{"formula": "TS1 for In–N cleavage by H3PO4 in the InN cluster model InF2(H2O)-NHIn(OH)2(H2O) in aqueous solution", "case": "3 further explicit waters, etchant at 1 mol/L, a path on which the metal first binds the new group; at this point: In-O forms", "xc": "ωB97M-V/SMD//B3LYP-D4", "WBI of the In–N bond to the leaving group": 0.51, "IAO charge on the central In atom [e]": 1.64, "IAO charge on the leaving N [e]": -0.99, "In-O Wiberg bond order (forming bond)": 0.08}
{"formula": "first transition state in the aqueous cleavage of the In-N bond of InCl2(H2O)-NHIn(OH)2(H2O) (a cluster model of InN) by H2O2 (keeping its O-O bond)", "case": "3 further explicit waters, etchant at 1 mol/L, a path on which the metal first binds the new group; at this point: In-O forms and H transfer", "xc": "ωB97M-V/SMD//B3LYP-D4", "WBI of the In–N bond to the leaving group": 0.46, "IAO charge on the central In atom [e]": 1.28, "IAO charge on the leaving N [e]": -1.00, "In-O Wiberg bond order (forming bond)": 0.22}